- GaBAs₂ [#115], +2.4% biaxial strain in the (001) plane, other dimensions held: PBE calculated smallest direct gap 0.480 eV
- ordered Ge₀.₁₂₅Si₀.₈₇₅ [#121]: PBE0@PBE calculated smallest direct gap 1.827 eV